First-principles data

| Formula | System | Functional | Remark | Result |
|---|---|---|---|---|
| W-for-Al substitution at the CSL interface of RuAl(110) and WC-type TaN(0001) (Ta-terminated) | solute at the most compressed of the Al sites, 1.51 nm² of interface per solute, matching 6:10 surface unit cells, rotated 24.7°, TaN at 1.6% and -0.5% strain | r2SCAN meta-GGA | not checked against measurements; an idealized interface, with no sites tried inside the TaN | segregation energy E$_{seg}$ (zero: solute substituting in bulk RuAl, negative: bound) 0.39 eV |
| Mg on the Ru site at the coincidence interface between RuAl(110) and O-terminated α-quartz SiO$_2$(0001) | solute at the most compressed of the Ru sites, 1.26 nm² of interface per solute, matching 10:6 surface unit cells, rotated 0°, SiO$_2$ at 1.1% and -1% strain | r2SCAN meta-GGA | not checked against measurements; an idealized interface, with no sites tried inside the SiO2; the partner has distorted; may not be fully relaxed; the host has moments that may be an artifact; the interface was relaxed in a higher electronic state | segregation energy E$_{seg}$ (zero: solute substituting in bulk RuAl, negative: bound) -0.05 eV |
| P substituting for Ru at the Σ9 (221)[1$\bar{1}$0] symmetric tilt grain boundary in CsCl-type RuAl | one segregated atom for every 0.80 nm² of boundary | DFT (PBEsol) | not checked against measurements | ΔE$_{seg}$ for the lowest-energy segregation site, bulk RuAl substitutional reference (negative = attractive) -1.84 eV |
| Si substituting for Ru at the coincidence interface of RuAl(110) with Ti-terminated TiN(111) | one solute atom per 1.64 nm², matched at 13:21 surface cells, rotated by 11.3°, TiN strained by 1.7% and -1.2% | RPBE | not checked against measurements; an idealized interface, with no sites tried inside the TiN | ΔE$_{seg}$ for the lowest-energy segregation site, bulk RuAl substitutional reference (negative = attractive) -0.40 eV |